Co3Ge4 (C2/m), (100) surface, ending in half a plane of Co over Ge | r2SCAN | work function 4.60 eV
tetragonal Cu2O (I41/amd), (001) surface, top layer Cu, then O, from the bulk band edges | HSE06 | ionization energy 5.65 eV; vs experimental value: Cu2O (Pn-3m): ionisation energy = 5.4 eV
kappa-Al2O3, missing O atom (VO), position 4a, x/a = 0.02, y/b = 0.17, z/c = 0.14 | DD-RSH-CAM | transition level above valence band (-1/-2) 8.54 eV | transition level below conduction band (-1/-2) 0.53 eV
ScNb0.35Ta0.65O4 (P2/c), random alloy | r2SCAN | volume 11.6 Å³ per atom
M-type LuTaO4 (C2/c), (010) surface, ending in 2 O over Lu, from the bulk band edges | HSE06 | ionization energy 8.79 eV
Mg3[BPO4(OH)3]2·6H2O (P-1) | HSE06 | theoretical layer band gap 6.16 eV
cubic MgZn7Se8 (F-43m), neutral missing Zn atom (VZn), Wyckoff position 4b (0.5, 0.5, 0.5), in the Zn-rich limit | r2SCAN | unrelaxed formation energy 3.96 eV
monoclinic GaSe (C2/m) | r²SCAN+rVV10 | formation energy -0.66 eV per atom; vs experimental value: GaSe (phase not stated): formation enthalpy = -35 kcal/mol, or -0.759 eV/atom (298 K, combustion calorimetry)
orthorhombic YGaS3 (Ama2), neutral missing Ga atom (VGa), Ga-rich regime | r²SCAN+rVV10 | unrelaxed formation energy 5.89 eV | change of net moment 1 μB
monoclinic AgPd(SO4)2 (C2/m), (101) surface, top layer 4 O, then S | r2SCAN | tensile surface stress averaged over directions 0.9 N/m
orthorhombic Ni2SnP (Pnma), (001) surface, top layer Ni (out of 4 Ni), then SnP, 3 Ni (out of 4 Ni) and SnP | r2SCAN | tensile surface stress averaged over directions 2.5 N/m
orthorhombic SnGe3O8 (Immm), missing Ge atom (VGe), 2b site (0, 0.5, 0.5) | r²SCAN with HSE06 band edges (remark: further charges may be stable) | transition level above valence band (-3/-4) 2.37 eV | transition level below conduction band (-3/-4) 0.91 eV
monoclinic CaGa2O4 (P21/c), (001) surface, top layer 2 O, then O, O, Ga, Ga, CaGa and Ga | r2SCAN | theoretical gap at face 2.59 eV
tetragonal GeS2 (I-42d), S self-interstitial (S_i), in the growth environment that most promotes this defect | r²SCAN with HSE06 band edges (remark: further charges may be stable) | formation energy with Fermi level at valence band top (charge +3) 0.65 eV | formation energy with Fermi level at valence band top (charge +2) -0.17 eV | formation energy with Fermi level at valence band top (charge +1) 0.38 eV | formation energy with Fermi level at valence band top (charge 0) 0.97 eV
cubic ZnBe3Te4 (P-43m), Te-on-Zn antisite defect (TeZn) | r²SCAN with HSE06 band edges | zero phonon line (hole capture at charge -1) 1.73 eV | relaxation energy (hole capture at charge -1) 0.78 eV | mean phonon energy (hole capture at charge -1) 16 meV | lower bound on the Huang Rhys factor (hole capture at charge -1) 47.8 | classical barrier to nonradiative capture (hole capture at charge -1) 0.29 eV | emission peak if radiative (hole capture at charge -1) 0.95 eV
diamond (C), H–As defect pair (H_i–As_C) | HSE06 | transition level above valence band (+1/0) 2.49 eV | transition level below conduction band (+1/0) 2.81 eV
wurtzite AlN (P63mc), O on N's site next to interstitial N | PBE0 (remark: O_N–N_i(-2) has rearranged away from the named sites) | transition level above valence band (0/-2) 3.71 eV
orthorhombic HgZn3Te4 (Pmn21), Te self-interstitial (Te_i) | r²SCAN+rVV10 with HSE06 band edges | zero phonon line (electron capture at charge +1) 1.29 eV | relaxation energy (electron capture at charge +1) 0.29 eV | mean phonon energy (electron capture at charge +1) 12 meV | lower bound on the Huang Rhys factor (electron capture at charge +1) 25.6 | classical barrier to nonradiative capture (electron capture at charge +1) 0.84 eV | emission peak if radiative (electron capture at charge +1) 1.00 eV
cubic Sr2CoTaO6 (Fm-3m), H at an interstitial site (H_i) | r²SCAN with HSE06 band edges | unpaired electrons (charge +1) 0.00 | unpaired electrons (charge 0) 1
half-Heusler NbRuSb (F-43m), Nb vacancy | r²SCAN with HSE06 band edges | unpaired electrons (charge +1) 0.00 | unpaired electrons (charge -2) 3 | unpaired electrons (charge -3) 2
α-quartz SiO2, F–B defect pair (F_i–B_Si) | r2SCAN (remark: B_Si–F_i can rearrange into a lower defect; F_i can rearrange into a lower defect) | binding energy (positive if they attract) (B_Si(-1) + F_i(0) → B_Si–F_i(-1)) 0.61 eV
baddeleyite (ZrO2), Ti–C defect pair (TiZr–CO) | HSE06 | transition level above valence band (+4/+2) 2.54 eV | transition level below conduction band (+4/+2) 2.67 eV | transition level above valence band (+2/-2) 3.20 eV | transition level below conduction band (+2/-2) 2.01 eV
GeO (Pca21), (010) surface, ending in Ge over O | r²SCAN+rVV10 | cleavage energy 23.1 meV/Å² | tensile surface stress averaged over directions -0.1 N/m
valentinite (Sb2O3), neutral missing Sb atom (VSb), Sb-rich regime | r2SCAN | unrelaxed formation energy 8.10 eV | change of net moment 1 μB